Simulation summary

dissociation of adsorbed cyclo[C(CH(CH$_{3}$)$_{2}$)CH(O)CHC(CH$_{3}$)CHCH] into cyclo[C(CH(CH$_{3}$)$_{2}$)CH(O)CHC(CH$_{2}$)CHCH]* and H* on Ru(0001) / harmonic transition-state theory on r²SCAN+rVV10//rev-vdW-DF2 (remark: the same calculation in rev-vdW-DF2 missed its lab check on barriers) / log10 of the forward rate constant in s⁻¹ (200 °C): 12.0 / log10 of the forward rate constant in s⁻¹ (300 °C): 12.2 / log10 of the forward rate constant in s⁻¹ (400 °C): 12.4 / log10 of the backward rate constant in s⁻¹ (300 °C, per site at unit coverages): 5.7
the reaction BOC(CH3)(CHC(CH3)(O))* → acac* + B* on Mo(321), acac: acetylacetonate / harmonic transition-state theory on RPBE//rev-vdW-DF2 / log10 of the forward rate constant in s⁻¹ (200 °C): 8.1 / log10 of the forward rate constant in s⁻¹ (300 °C): 9.0 / log10 of the forward rate constant in s⁻¹ (400 °C): 9.6 / log10 of the backward rate constant in s⁻¹ (300 °C, per site at unit coverages): 7.6